Formula  Symmetry  Functional  Remark  Result  experiment
Mg₅BeNiS₈  #71  DFT-HSE06  -  density 2.846 g/cm³; mean nearest-neighbour distance 2.397 angstrom; lattice parameter along the a axis 6.970 angstrom; cell length b 7.255 angstrom; lattice constant c 10.28 angstrom; average first-shell bond length around the S site 2.509 angstrom  -
Zr₆SiAs₂  #189  DFT-r2SCAN  -  density 6.742 g/cm³; mean nearest-neighbour distance 2.783 angstrom; lattice parameter along the a axis 7.300 angstrom; lattice constant c 3.871 angstrom; avg. NN distance at the As site (9 neighbors) 2.890 angstrom  -
CoCuSb₃  #186  DFT-r2SCAN  -  density 8.024 g/cm³; mean nearest-neighbour distance 2.640 angstrom; lattice parameter along the a axis 4.229 angstrom; lattice constant c 13.03 angstrom; average first-shell bond length around the Sb site 2.703 angstrom  -
Pd₆Pt  #12  DFT-r2SCAN  -  density 13.22 g/cm³; mean nearest-neighbour distance 2.756 angstrom; lattice parameter along the a axis 8.740 angstrom; cell length b 3.918 angstrom; lattice constant c 6.176 angstrom; conventional unit-cell parameter β 98.20 °  -
NdY2O4Cl  P4/mmm  DFT-PBEsol  -  density 5.221 g/cm³; mean nearest-neighbour distance 2.347 angstrom; lattice parameter along the a axis 3.895 angstrom; lattice constant c 8.835 angstrom; avg. NN distance at the Y site (4 neighbors) 2.152 angstrom  -
Ti₆CoNi  #187  DFT-r2SCAN  -  density 5.415 g/cm³; mean nearest-neighbour distance 2.595 angstrom; lattice parameter along the a axis 2.928 angstrom; lattice constant c 16.72 angstrom; avg. NN distance at the Ti site (12 neighbors) 2.840 angstrom  -
zinc aluminate  #111  DFT-PBEsol  -  density 3.717 g/cm³; mean nearest-neighbour distance 1.809 angstrom; lattice parameter along the a axis 4.254 angstrom; lattice constant c 4.526 angstrom; avg. NN distance at the Zn site (4 neighbors) 1.972 angstrom  ZnAl2O4 (spinel, Fd-3m): density = 4.607 g/cm³ (X-ray density from cell)
SrAu2O2  I41/amd  DFT-HSE06  -  density 9.576 g/cm³; mean nearest-neighbour distance 2.113 angstrom; lattice parameter along the a axis 5.905 angstrom; lattice constant c 10.22 angstrom; avg. NN distance at the Au site (2 neighbors) 2.034 angstrom  -
2H-niobium ditelluride  -  r²SCAN+D3(BJ)  -  density 7.085 g/cm³; mean nearest-neighbour distance 2.797 angstrom; lattice parameter along the a axis 3.681 angstrom; lattice constant c 13.91 angstrom; avg. NN distance at the Nb site (6 neighbors) 2.797 angstrom  NbTe2 (C2/m): density = 7.62 g/cm³
CaCu₆Ge₂  #123  DFT-r2SCAN  -  density 7.101 g/cm³; mean nearest-neighbour distance 2.515 angstrom; lattice parameter along the a axis 4.091 angstrom; lattice constant c 7.916 angstrom; avg. NN distance at the Ge site (6 neighbors) 2.482 angstrom  -
CoNiIn₆  #123  DFT-PBEsol  -  density 8.376 g/cm³; mean nearest-neighbour distance 2.783 angstrom; lattice parameter along the a axis 3.058 angstrom; lattice constant c 17.10 angstrom; avg. NN distance at the In site (14 neighbors) 3.258 angstrom  -
Zr3N  P6322  DFT-r2SCAN  -  density 6.522 g/cm³; mean nearest-neighbour distance 2.267 angstrom; lattice parameter along the a axis 5.665 angstrom; lattice constant c 5.270 angstrom; avg. NN distance at the N site (6 neighbors) 2.267 angstrom  -
Pb₃HgS₄  #123  DFT-r2SCAN  -  density 7.763 g/cm³; mean nearest-neighbour distance 2.812 angstrom; lattice parameter along the a axis 4.183 angstrom; lattice constant c 11.62 angstrom; avg. NN distance at the S site (6 neighbors) 2.940 angstrom  -
FeO4  I-42m  HSE06+D3  -  density 2.552 g/cm³; mean nearest-neighbour distance 1.571 angstrom; lattice parameter along the a axis 4.409 angstrom; lattice constant c 8.024 angstrom; avg. NN distance at the Fe site (4 neighbors) 1.571 angstrom  -
ZnCd₃TeSe₃  #160  DFT-HSE06  -  density 5.506 g/cm³; mean nearest-neighbour distance 2.581 angstrom; lattice parameter along the a axis 8.663 angstrom; lattice constant c 10.68 angstrom; avg. NN distance at the Zn site (4 neighbors) 2.540 angstrom  -
IrRuO3  Pm-3m  DFT-r2SCAN  doubtful: two programs disagree under PBEsol  density 9.688 g/cm³  -